Computed values

Calculations on HfSnS4 (Pnc2) with r2SCAN yield a mean separation ⟨d⟩ between hafnium and its 6 closest neighbors of 2.540 angstrom.

With rVV10, we obtain for Hf3Se4Te2 (C2/m) a mean separation ⟨d⟩ between hafnium and its 6 closest neighbors of 2.777 angstrom.